Formula; Space group; Case; Functional; Remark; Result
amorphous InGaZnO4 (cooled at 270 K/ps); -; O atom (bonded to 1 In, 1 Ga and 1 Zn at 1.88 to 2.11 Å), defect-free, quenched sample 7; r2SCAN meta-GGA; "such values missed their lab check; a learned potential made the glass"; "¹⁷O quadrupolar coupling constant C_Q 5.73 MHz; quadrupole asymmetry parameter η 0.31"
amorphous Si3N4 with 4.3 NH2 and 4.3 NH per nm²; -; "reaction [C5H9O2]* + HfCp(NMe2)3 → NMe2* + [C5H9O2]Hf(C5H5)(NMe2)2 (HfCp(NMe2)3 = (cyclopentadienyl)tris(dimethylamido)hafnium) at a full inhibitor layer of pivalic acid (bound by tBuCOOH + NH2* → C5H9O2* + NH3; 3.4 per nm²), less one molecule per cell,, 1.16 nm² cell"; ωB97M-V//r2SCAN+rVV10; "not checked against measurements; from a constrained structure, not a true saddle; its edge-sharing tetrahedra may be unusually reactive; one patch of a glass that a learned potential made; the slab has a lower form"; "ΔETS (vs. separated reactants) 3.28 eV; ETS − EIS, with the adsorbed state as initial state (IS) 4.20 eV"
(0001) face of GaN with three quarters of its outermost gallium atoms bound to OH and the remainder to H₂O; -; "Hf atom (in Cl3Hf; bonded to 3 Cl, and to 3 O of the surface) of the adsorbed product of the step O-H* + HfCl4 → O-HfCl3* + HCl, surface concentration Γ = 0.95 nm⁻²"; r2SCAN ΔSCF on r2SCAN+rVV10 geometries; "its lab check passed, but had no case like this; the slab has an unscreened polarization field; the surface is metastable, as it has a lower form; the slab's own field lowers the top's lines by roughly 0.2 eV against the substrate's; its calibration, in a metal, may not carry over; the product may have lower forms; less sure for a transition metal in a compound"; BE(Hf 4f7/2) relative to E_vac of the surface prior to adsorption (single-line experimental calibration) 22.04 eV
rutile-structured TiO₂ with 2 aluminum substituted for titanium and 1 missing oxygen atom per 8 formula units; -; lowest-energy config. found, (101) film, ε_biaxial = +1%, SG P1, ideal rutile a, b, c axes; DFT-LDA; the same calculation in PBEsol on the r2SCAN+rVV10 structure missed its lab check; "a-axis high-frequency permittivity ε∞ 5.55; ε∞ (E ∥ b) 5.58; high-frequency dielectric constant along c 6.53"
O vacancy near the SiO₂/Si₃N₄ interface; -; 0.4 Å from interface 2 in a-Si₃N₄, coordinated by 2 Si; HISS; "one site in one model; shallow levels aren't counted"; "stable charge state q at EF = EV (amorphous Si₃N₄) 2 e; charge state of lowest formation energy at the conduction band minimum of amorphous Si₃N₄ 0.00 e"
diamond cubic Si; Fd-3m; Ga on Si's site next to interstitial Fe, charge 0, spin 3/2, about C3v symmetry, nucleus: Ga with 4 Si at 2.33 to 2.44 Å and 1 Fe at 2.49 Å, part of the defect, 2.49 Å from the atom with the most spin; r2SCAN on HSE06 geometries; -; ∫(ρ↑ − ρ↓) dV over the atom's Voronoi cell 0.043 electrons
free-standing (011) slab of monoclinic (P21/c) Hf₀.₅Zr₀.₅O₂ with 8 cation layers; -; Hf and Zr occupying alternate planes, +1.5% equibiaxial strain, adsorbate-free; r2SCAN+rVV10; not checked against measurements; "mean nearest-neighbor cation–anion distance in cation layer 1 from the face with higher E_vac 2.068 Å; mean nearest-neighbor cation–anion distance in cation layer 2 from the face with higher E_vac 2.133 Å; mean nearest-neighbor cation–anion distance in cation layer 3 from the face with higher E_vac 2.134 Å; mean nearest-neighbor cation–anion distance in cation layer 4 from the face with higher E_vac 2.142 Å; mean nearest-neighbor cation–anion distance in cation layer 5 from the face with higher E_vac 2.142 Å; mean nearest-neighbor cation–anion distance in cation layer 6 from the face with higher E_vac 2.136 Å"
(221) symmetric tilt boundary about the [11̄0] axis in rutile-phase TiO₂; -; -; HSE06 hybrid DFT; "not checked against measurements; may depend on the cell's size"; W_sep 1.11 J/m²
amorphous SiO₂ bearing 4.1 OH groups per square nanometer; -; "N atom (in C12H31MoN4; bonded to 2 C and Mo) of reacted Mo(NtBu)2(NMe2)2 (turned into C12H31MoN4 (with H from the slab, on O)), surface concentration Γ = 0.34 nm⁻²"; r2SCAN ΔSCF on r2SCAN+rVV10 geometries; "not checked against measurements; one small patch, and a learned potential made the glass; the surface is metastable, as it has a lower form; other products may be lower"; "core-level N 1s binding-energy shift (relative to N bonded to 2 C and Mo in gaseous Mo(NtBu)2(NMe2)2) -0.04 eV; initial-state part of the N 1s shift (relative to N bonded to 2 C and Mo in gaseous Mo(NtBu)2(NMe2)2) 0.60 eV; final-state (screening) part of the N 1s shift (relative to N bonded to 2 C and Mo in gaseous Mo(NtBu)2(NMe2)2) -0.64 eV"
LuB₂C; Pbam, orthorhombic; DFT-r2SCAN optimised structure, c0 < a0 < b0; LAK + Boltzmann transport with a constant relaxation time; "the same calculation in r2SCAN missed its lab check on Hall coefficients for a constant mean free path; so anisotropic that a polycrystal's value can lie far from the mean"; "weak-field ordinary Hall coefficient at 295 K with the magnetic field along the a axis -0.836 ×10⁻¹⁰ m³/C; 295 K ordinary Hall coeff. (low field, B along b, − for electrons, + for holes) 2.07 ×10⁻¹⁰ m³/C; normal Hall coefficient at 295 K in a weak magnetic field parallel to c (negative for n-type conduction) 3.20 ×10⁻¹⁰ m³/C; ordinary Hall effect (OHE) coefficient averaged over orientations at 295 K (weak field, negative for electrons) 1.48 ×10⁻¹⁰ m³/C"
H interstitial near the amorphous Al₂O₃/amorphous InGa₃Zn₂O₈ interface; -; 0.6 Å from interface 1 in a-InGa₃Zn₂O₈, bonded to 1 O for q = +1 and to 1 Zn for q = -1; HSE06 hybrid DFT; one site in one model; "net magnetic moment (spin only) in charge state 0 1 Bohr magnetons; shortest bond length of the H atom, to Zn, charge state 0 1.855 Å; net atomic charge on the H atom from IAO population analysis, charge state 0 -0.05 e; Hirshfeld spin moment of the H atom carrying the most spin, charge state 0 0.45 Bohr magnetons"
gas-phase electron-impact dissociative ionization AsH(SiH₃) + e⁻ → As(SiH₃)⁺ (rearranged) + H + 2e⁻; -; -; B2GP-PLYP-D3(BJ)//ωB97X-D3(BJ); not checked against measurements; thermochemical threshold Eth(0 K) 11.11 eV
gas-phase reaction [GaH2Cl]2 → 2 GaH2Cl; -; -; a collision-limit estimate on ωB97M(2)//PBE0-D3(BJ); not checked against measurements; "maximum possible log10 k∞ at 200 °C, k∞ in s⁻¹ 5.9; maximum possible log10 k∞ at 300 °C, k∞ in s⁻¹ 8.0; maximum possible log10 k∞ at 400 °C, k∞ in s⁻¹ 9.4"
a free-standing (100) film of 6 cation layers cut from monoclinic (P21/c) ZrO2; -; at +3% biaxial strain, bare; LDA on r2SCAN+rVV10 geometries; not checked against measurements; "surface energy γ (mean of both faces, relative to the equally strained crystal) 1.7 J/m²; total energy minus that of the strain-free bulk P21/c structure 632.1 meV per cation; parent-crystal energy at the film's strain, referenced to the bulk monoclinic P21/c phase at zero strain 113.1 meV per cation; absolute vacuum-level difference between the two surfaces 0.00 eV"
a-InGaZnO (In:Ga:Zn = 2:1:2); -; In atom (bonded to 5 O at 2.07 to 2.13 Å), no defects, quench #4; r2SCAN with semicore states; "such values missed their lab check, which had only other elements; a learned potential made the glass"; QCC C_Q for In-115 239 MHz
diamond-cubic Ge; Fd-3m; interstitial Cl, in the lowest form on its migration path; DD-r2SCAN; "a rival form or path lies close; the same calculation in r2SCAN missed its lab check"; "minimum principal component of the elastic dipole tensor, charge state +1, Fermi level at the valence band maximum (positive for expansion) 5.8 eV; intermediate principal value of the force dipole tensor (elastic dipole, positive for dilation of the crystal) in the +1 charge state, EF at the valence band top 7.0 eV; most positive principal value of the elastic dipole tensor for charge state +1, Fermi level pinned at the VBM (positive for an expansive defect) 25.8 eV"
In₂O₃ (amorphous); -; In atom (bonded to 6 O at 2.14 to 2.32 Å), no defects, quench #2; HSE06 on r2SCAN geometries; "such values missed their lab check, which had only other elements; a learned potential made the glass; the sign means little, as η is near 1"; QCC C_Q for In-115 115 MHz
AlF(ads) on Mo(110); -; -; optB88-vdW//rev-vdW-DF2; the same calculation in rev-vdW-DF2 missed its lab check on binding energies; "Gibbs free energy change on adsorption (harmonic) at 200 °C and 10 Pa -1.35 eV; Gibbs free energy change on adsorption (harmonic) at 300 °C and 10 Pa -1.12 eV; Gibbs free energy change on adsorption (harmonic) at 400 °C and 10 Pa -0.90 eV"
aqueous-phase Si-C bond scission by acidic hydrolysis (H₃O⁺) in the Si(OH)₃-C(SiH₃)₃ cluster model of SiC or SiCO; -; 3 extra explicit H2O, [etchant] = 1 M, associative pathway; r2SCAN-D4/SMD//B3LYP-D4; "this method missed its lab check; probably too high, as the hydronium must stay beside the bond"; "G_rel of the reactant complex (RC) at 25 °C, with the infinitely separated reactants set to zero 24.4 kJ mol⁻¹; ΔG‡(TS1) vs. separated reactants (Si–O formation, 25 °C) 95.3 kJ mol⁻¹; Gibbs free energy change from the separate reactants to transition state 2 (Si–C bond rupture with 3 H transfers) at 25 °C 161.5 kJ mol⁻¹; ΔGPC relative to isolated reactants (T = 25 °C) -38.0 kJ mol⁻¹"
gaseous SiH(vinyl); -; name: hydrido(vinyl)silicon; ωB97M-V without VV10//ωB97X-D3(BJ); -; electric dipole moment 1.46 D
shorted MIM capacitor with a wurtzite AlN(0001) dielectric and Au(111) electrodes; -; 8 cation layers, fcc gold pseudomorphic to the film, single ferroelectric domain, abrupt junctions; PBEsol in Quantum ESPRESSO on r2SCAN+rVV10 geometries; "the same calculation in HSE06 missed its lab check; the electrode is strained by up to 6.6%"; "electron injection barrier at the electrode from which the polarization points away 3.52 eV; n-type Schottky barrier with polarisation pointing towards the interface 2.49 eV; p-type SBH (polarization away from the interface) 0.66 eV; depth of the valence-band maximum below the electrode Fermi level (P toward the interface) 1.69 eV"
gaseous Rh(N2)⁺; -; triplet, cation of: (dinitrogen)rhodium; ωB97X-D3(BJ); -; "net atomic charge of rhodium in the Hirshfeld scheme 0.82 e; Hirshfeld charge on the dinitrogen ligand 0.18 e; Hirshfeld spin population on the Rh atom 1.97; Hirshfeld spin population on the dinitrogen ligand 0.03"
gas-phase reaction Zr(OMe)4(PMe3) → Zr(OMe)4 + PMe3; -; -; a collision-limit estimate on CCSD(T)//PBE0-D3(BJ); "not checked against measurements; at the collision or kT/h limit"; maximum possible log10 k∞ at 300 °C, k∞ in s⁻¹ 13.1
W(100) without adsorbates; -; one impact of a neutral 8 eV He atom, θ = 0° from the surface normal, impact parameter b = 0.77 Å (W, top layer) and 1.23 Å (W, depth 1.5 Å), T_slab = 0 K, depth = 0 at the topmost host atom, negative above; r2SCAN molecular dynamics; one trajectory, not a mean; E_kin of the slab at 93.2 fs 0.08 eV
InMe3 adsorbed on fluorinated monoclinic HfO2(001), with 7.6 bridging F per nm²; -; adsorbed without dissociation, 0.95/nm²; r2SCAN+rVV10; "one of several forms of this termination; the surface is metastable, as it has a lower form"; "Q_Bader(adsorbate), net 0.13 e; adsorption-induced vacuum level shift -0.45 eV"
dicopper oxide; Pn3̄m, cubic; substitutional Pd on the Cu site; r2SCAN with HSE06 band edges; such peaks were too low in GaN; Eem (radiative e⁻ capture, initial charge +1) 1.27 eV
gas-phase dissociative electron attachment e⁻ + CoMe(CO)4 → Co(CO)4 + CH3⁻; -; -; ωB97M-V//ωB97X-D3(BJ); "not checked against measurements; the double hybrid and the other functionals disagree"; thermochemical threshold Eth(0 K) 1.55 eV
Al₇BN₈; Cm, monoclinic; substitutional Na on the B site, chemically ordered alloy, elemental reservoirs (Δμi = 0 for all species); r2SCAN with HSE06 band edges; "not converged with the cell's size; not checked against measurements"; "formation energy with the Fermi level at midgap 1.53 eV; thermodynamically stable charge state at EF = E_VBM + Eg/2 -2 e"
R-type WS₂/MoS₂ heterobilayer (WS₂ on top) with AbA BcB stacking; -; stacking notation starts at the bottom, capitals mark anions, common in-plane lattice imposed on the layers; optB86b-vdW; "not checked against measurements; sensitive to the choice of valence shells"; van der Waals gap (distance between facing atomic planes) 3.057 Å
bilayer of WSSe (Se-W-S from the bottom) on MoSSe (S-Mo-Se from the bottom) in AbA CbC stacking; -; stacking notation starts at the bottom, capitals mark anions, common in-plane lattice imposed on the layers; optB86b-vdW; "not checked against measurements; sensitive to the choice of valence shells"; "total energy referenced to the AbA BaB-stacked structure 28.20 meV per unit cell; van der Waals gap (distance between facing atomic planes) 3.365 Å"
loss of one F atom from adsorbed SiFN(CH₃)₂ to the surface, forming SiN(CH₃)₂* and F*, on Si-terminated CoSi₂(111); -; -; rev-vdW-DF2; this method missed its lab check; ETS − EIS, with the adsorbed reactant as initial state 0.85 eV
uncovered (0001) face of ruthenium; -; "surface Ru atom (bonded to 9 Ru, and to 2 C and N of the adsorbate; 0.1 Å below the adsorbate-free surface's top heavy atom) beside intact adsorbed benzotriazole, surface concentration Γ = 0.99 nm⁻²"; PBEsol ΔSCF on r2SCAN+rVV10 geometries; its lab check passed, but had no case like this; "BE(Ru 3d5/2) relative to the Fermi edge with single-line experimental calibration 279.66 eV; ΔBE(Ru 3d5/2) vs. the substrate peak -0.33 eV"